First-principles data

PBE+D3 gives sodium carbonate (Na<sub>2</sub>CO<sub>3</sub>) in C2/m (+2% uniaxial strain parallel to [001]) a calculated energy band gap of 4.0 eV.

HSE06 predicts that lacunar spinel GaMo<sub>4</sub>Se<sub>8</sub> has a calculated energy band gap of 0.0 eV.

HSE06@PBE gives tetragonal stannous fluoride (+4.5% uniaxial strain parallel to [001]) a calculated energy band gap of 4.1 eV.

LDA predicts that B<sub>4</sub>CoFeMo<sub>4</sub> in P4/m ((110) in-plane biaxial strain of -1%) has a calculated energy band gap of 0.0 eV.

Experiment gives CdGa2S4 (I-4) a band gap of 3.44 eV (298 K, direct; nature of gap disputed, absorption). HSE06@PBE gives cadmium thiogallate (CdGa<sub>2</sub>S<sub>4</sub>) in I-4 a calculated energy band gap of 3.4 eV.

GW (G₀W₀@PBEsol) gives scandium oxysulfide (Sc<sub>2</sub>O<sub>2</sub>S) in P6<sub>3</sub>/mmc (+1.5% uniaxial strain parallel to [1-100]) a calculated energy band gap of 3.8 eV.

In experiments on unstrained ZrO2 (tetragonal, P42/nmc), the band gap is 5.8 eV. PBE+SOC predicts that ZrO2 in P42/nmc (+2.4% uniaxial strain along [001]) has a calculated energy band gap of 4.1 eV.

Experiment gives CuAl0.5Ga0.5Se2 (alloy) a band gap of 2.21 eV (single crystal, 10 K, from A exciton series, wavelength-modulated reflectivity). r2SCAN predicts that Cu2AlGaSe4 in P-3m1 has a calculated energy band gap of 0.7 eV.

r2SCAN+rVV10 predicts that ScAl4GaN6 in P3m1 has a calculated energy band gap of 3.0 eV.

PBE0 predicts that MgSc<sub>4</sub>Se<sub>8</sub>Zn in F-43m has a calculated energy band gap of 2.2 eV.

r2SCAN gives C<sub>3</sub>Nb<sub>2</sub>Ta in C2/m (constrained to the TaNb<sub>2</sub>N<sub>3</sub> lattice) a calculated energy band gap of 0.0 eV.

r2SCAN gives GaIn<sub>2</sub>N<sub>3</sub> in P3m1 a calculated energy band gap of 0.2 eV.